First-principles data

When one fluorine atom introduced into the amorphous Ru₇₀Ta₃₀ structure (averaged over cells, excluding ZPE) is calculated with PBEsol on rescaled r2SCAN geometries (remark: not checked against measurements; the glass itself settled at a site, which makes this unsure; a most stable site has a host atom moved to another place, and a lower one may have been missed; a learned potential made the glass), the energy of solution per solute atom at the most favorable site with respect to gas-phase F₂ is -1.66 eV.
We ran ωB97X-D3(BJ) on the gas-phase product complex Pt(CH₃CH(CH₃)O)F₅·HF from the protonolysis PtF₆ + CH₃CH(CH₃)OH (triplet state) and found that its Pt–F separation for the bond that undergoes scission in the reaction is 3.76 Å, its Mayer bond order of the Pt–F bond broken in the reaction is 0.03, its H–O separation for the bond that undergoes scission in the reaction is 2.94 Å, its Mayer bond order of the H–O bond broken in the reaction is 0.00, its d(Pt–O) for the bond formed by the reaction is 2.01 Å and its Mayer bond order of the Pt–O bond formed in the reaction is 0.58.
When an O atom (bonded to 2 In and 1 Ga; 3.32 Å from the defect) at an O vacancy holding one H (charge -1; as H on metal; the missing O was bonded to 2 In and 1 Ga; nearest metals In at 1.6 Å, Ga at 2.4 Å, In at 2.4 Å, Ga at 2.8 Å and Zn at 3.1 Å) in In-Ga-Zn oxide (amorphous, 2:3:1 metal atomic ratio) is calculated with LAK on r2SCAN geometries (remark: such values missed their lab check; a learned potential made the glass; metals trap two of the electrons, and in HSE06 such forms are almost never as stable as charge +1), the ¹⁷O QCC (C_Q) is 3.98 MHz.
We ran r2SCAN+rVV10 on a gain peak (mostly the Si-H stretch of SiH bonded to three Si; the lower in wavenumber of 2 such) in the infrared difference spectrum (after less before, reacting groups only, field normal to the surface, 20 cm-1 line width) of the step Si-H* + CoCp2 → Si-C5H5* + CoH(C5H5) on Si(100)-(2×1), with one H on each dimer atom (1.2 nm² cell) (remark: the product may have lower forms) and found that its harmonic frequency is 2183 cm⁻¹.
We ran rev-vdW-DF2//r2SCAN+rVV10 on the reaction O-H* + SnI4 → O-SnI3* + HI (first ligand exchange) on hydroxylated monoclinic HfO2(-111), with 2.3 terminal OH and 2.3 bridging OH per nm² (1.31 nm² cell) (remark: r2SCAN+rVV10 missed its lab check on barriers) and found that its activation energy (from an intermediate) is 0.88 eV, its energy of the activated complex with the isolated reactants taken as zero is -0.62 eV, its reverse activation barrier from an intermediate is 0.81 eV and its overall barrier Eb (biggest climb from any state to a downstream state, up to and including desorption) is 1.41 eV.
We ran PBEsol on r2SCAN geometries on an Au(Ir) center in IrSi (space group Pnma, No. 62) (remark: not checked against measurements) and found that its heat of solution of gold (references: bulk Au and bulk Ir) is 0.99 eV.
We ran optB88-vdW on rev-vdW-DF2 geometries on an ordered monolayer of the sulfonic acid C18H38O3S (R-SO3H → RSO3* + H*, R = octadecyl, H* on a surface anion) on adsorbate-free GaN(10-10) (areal density 2.43 nm⁻², 2-molecule supercell) (remark: this kind of calculation missed its lab check; such changes were mostly too negative) and found that its ΔWF upon coating (vacuum-level offset, band bending not included) is -0.44 eV.
We ran HSE06-D3(BJ)//r2SCAN+rVV10 on the reaction N-H* + Ge(NMe2)4 → N-Ge(NMe2)3* + HNMe2 (first ligand exchange) on (0001) face of β-Si₃N₄ bearing 6.0 NH₂ and 6.0 NH per 100 Å² (simulation cell of area 1.50 nm²) and found that its calculated thin-slab band gap with surface states for the starting surface is 4.14 eV, its E_HOMO − E_vac of the slab before the reaction step is -4.86 eV, its vacuum-aligned lowest empty level of the slab before the surface reaction is -0.72 eV, its calculated thin-slab band gap with surface states for the activated complex is 3.95 eV, its calculated E_LUMO − E_HOMO of the thin slab after the step (surface states counted, any volatile product removed) is 4.24 eV and its energy of the slab's highest occupied state with respect to vacuum after reaction and desorption of any gaseous byproduct is -5.10 eV.
We ran BEEF-vdW on rev-vdW-DF2 geometries on an ordered monolayer of the carboxylic acid C11H5F17O2 (R-COOH → RCOO* + ½ H2, R = 1H,1H,2H,2H-perfluorodecyl) on bare CoSi2(111), ending in a Si-Co-Si trilayer (areal density 2.73 nm⁻², 1-molecule supercell) (remark: this kind of calculation missed its lab check; such changes were mostly too negative) and found that its ΔΦ is -1.23 eV.
We ran PBEsol on r2SCAN+rVV10 geometries on a Pca2_1 ZrO₂ (001) slab in vacuum (6 cation layers) (polar c axis, 1 O replaced by N on the positive surface and as many H⁺ adsorbed on the negative surface per 27 Å² cell) (remark: not checked against measurements; rough, as the bare film leaves this phase) and found that its reaction energy per pair of surface charges added to the bare film, consuming NH₃ and releasing H₂O (negative = favorable) is 2.463 eV.
When vacancy-compensated Y-doped Pca2₁ HfO₂ (Y on 12.5% of cation sites, vacancies on 3.12% of O sites) with the dopants filling adjacent cation planes normal to b in turn (stress-free Hf₂₈Y₄O₆₂ supercell, uniform polarization switching through the Pbcm phase, oxygen passing through the cation planes) is calculated with DFT (r2SCAN) (remark: the same calculation in r2SCAN+rVV10 missed its lab check; real films switch at far lower fields), the theoretical intrinsic coercivity from the steepest slope of the polarization-reversal path, forward is 18.1 MV/cm and the intrinsic Ec from the steepest slope of the path (backward) is 20.2 MV/cm.
When N₂ on Mo(110) in the presence of preadsorbed Cp (2.3 × 10¹⁴ cm⁻²) (A = 1.75 nm²) is calculated with RPBE//rev-vdW-DF2 (remark: the same calculation in rev-vdW-DF2 missed its lab check on clean surfaces), the chemisorption or physisorption energy (negative if bound) is -0.60 eV.